At the LAK with a full core hole on r²SCAN geometries level, an O atom (of a hydroxyl; neighbours Ga at 1.87 Å (which has 4 O), Zn at 1.98 Å (4 O); H at 0.987 Å; 0.99 Å from the defect) at interstitial H (charge +1; as a hydroxyl; nearest metals Zn at 2.4 Å, Ga at 2.4 Å, In at 2.4 Å, Ga at 2.8 Å and In at 2.8 Å) in amorphous indium gallium zinc oxide with an atomic ratio of In:Ga:Zn = 1:2:1 (remark: such values missed their lab check; a learned potential made the glass) shows an O K-edge XANES onset shift (same atom, with defect minus without) of 1.89 eV and an O K-edge XANES centroid shift (same atom, with defect minus without) of 1.00 eV.